optB88-vdW//r2SCAN+rVV10 run on clean (001) surface of C54-type TiSi₂, HfCl4 adsorbed on a full inhibitor layer of 3-hexyne (bound by hexyne → C6H9* + H*; 2.6 per nm²), 1.57 nm² surface unit cell (remark: not checked against measurements; the slab has a lower form) finished: molecular adsorption energy (negative if bound) = -0.55 eV
DFT (r2SCAN) run on non-crystalline InGaZnO₄ formed by cooling at 3 kelvin per picosecond, O atom (bonded to 1 In, 1 Ga and 1 Zn; 2.89 Å from the defect) at interstitial H (charge +1; as a hydroxyl; nearest metals Zn at 2.4 Å, Zn at 2.4 Å, In at 2.5 Å, Ga at 2.6 Å and Ga at 2.9 Å) (remark: such values missed their lab check; a learned potential made the glass; includes a lasting rearrangement of the glass) finished: quadrupole coupling C_Q of ¹⁷O = 3.48 MHz, field-gradient asymmetry η = 0.55
HISS run on interstitial O near the interface of Si4O5N2 on Si(001), 5.0 Å into the amorphous Si4O5N2 from interface 2, bonded to 1 N + 1 Si at charge 0, bonded to 2 Si at charge -2 (remark: one site in one model; not converged with the cell's size; its depth differs with its charge; the same calculation in HSE06 missed its lab check) finished: effective correlation energy U (charge -1) = -0.49 eV
rev-vdW-DF2 run on the reaction Zr(N(CH3)2)2(Cp)* → Zr(N(CH3)2)2* + (Cp)* on Si-terminated ZrSi2(021) (axes c < a < b) (remark: this method missed its lab check; the saddle has no imaginary mode on a rigid slab; the barrier may be far too high, as the path may not begin at the reactant's lowest pose; DFT didn't follow the whole path) finished: activation barrier from the adsorbed reactant = 1.83 eV